We ran r2SCAN meta-GGA on a neutral Ni vacancy (V_Ni) in MgRh2NiN (space group P4/mmm, tetragonal) (30 atoms/cell) and found that its avg. 1NN radial relaxation around the defect (+ outward, − inward) is 0.011 Å and its largest atomic shift in the host crystal is 0.035 Å.

We ran GGA-PBEsol on RhMoO5 (space group Pmma, orthorhombic) and found that its atomic volume is 11.2 A^3/atom.

When the (11-20) surface of Cd2In2O5 (space group R3m) (3.5 Å film) is calculated with GGA-PBEsol, the electron affinity is 4.91 eV.

When Al2Ge2O7 (space group P21/c, monoclinic) is calculated with r2SCAN meta-GGA, the minimum interatomic distance is 1.709 Å.

When the (010) Au8CuGe2 surface (space group C2/m, monoclinic) (slab thickness = 5.3 Å) is calculated with GGA-PBEsol, the work function φ is 4.97 eV.

When MgPt2Ga (space group P63/mmc) is calculated with GGA-PBEsol, the atomic volume is 16.4 A^3/atom.

When Nb incorporated on the Zr sublattice (Nb_Zr) in a sheet of ordered Zr0.5Ti0.5I2 (substituted fraction x = 1/6) is calculated with HISS (remark: doubtful), the ionization potential (IP) is 4.59 eV.

We ran r2SCAN meta-GGA on N incorporated on the B sublattice (N_B) (next to 4 Ru) in Ca2Ru3CoB4 (space group P-4m2, tetragonal) (substituted fraction x = 1/16) and found that its electronic density of states near the Fermi level (within about 0.4 eV) is 0.434 states/eV per atom.

When a neutral Y vacancy (12-fold site) in Y5Zn2Bi (space group I4/mcm) (32-atom cell) is calculated with BEEF-vdW, the electronic density of states near the Fermi level (within about 0.4 eV) is 0.997 states/eV per atom.

We ran HSE06 hybrid DFT on W incorporated on the Sc sublattice (W_Sc) (10-fold site) in Sc3Pd2 (space group R-3, rhombohedral) (substituted fraction x = 1/18) and found that its electronic density of states near the Fermi level (within about 0.4 eV) is 0.729 states/eV per atom.

When Ba4Mg4AsP3O2 (space group Amm2, orthorhombic) is calculated with GGA-PBEsol (remark: doubtful: the gap is so narrow that the bands may be inverted), the directionally averaged hole effective mass (harmonic mean) is 0.417 m₀.

When the (010) surface of PdAu2Sn2Sb2 (space group C2/m) (10.6 Å film) is calculated with r2SCAN meta-GGA, the mean nearest-neighbor separation is 2.701 Å, the film thickness (nucleus to nucleus) is 8.803 Å and the minimum interatomic distance is 2.650 Å.

When the (100) AgCuAl2Se4 surface (space group I-42m, tetragonal) (slab thickness = 8.4 Å) is calculated with r²SCAN+D3(BJ), the ionization potential (IP) is 5.69 eV.

When Au incorporated on the Pd sublattice (Au_Pd) in MnFe3PdNi (space group Pm, monoclinic) (substituted fraction x = 1/6) is calculated with PET-OMat-S (machine-learned potential), the substitution energy E_sub is 0.43 eV.

We ran r2SCAN meta-GGA on Au substituting for Pd in SrCa2YPd (space group P2/m) (1 in 6) and found that its electronic density of states near the Fermi level (within about 0.4 eV) is 0.891 states/eV per atom.

When the (001) ordered Ta0.5Nb0.5C surface (space group I41/amd, tetragonal) (slab thickness = 8.9 Å) is calculated with HSE06 hybrid DFT, the work function φ is 3.52 eV.